Crystal  Symmetry  System  Method  Remark  per-axis RMS thermal displacement of Mg atoms at 0 K from HSE06 [Å]  per-axis RMS thermal displacement of Mg atoms at 298 K from HSE06 [Å]
Cs3Mg3VW3O16  R3c  element: Mg  harmonic phonons in HSE06 (as a correction to r²SCAN's)  relaxed again to a c axis 9% longer than its try's  0.0534  0.124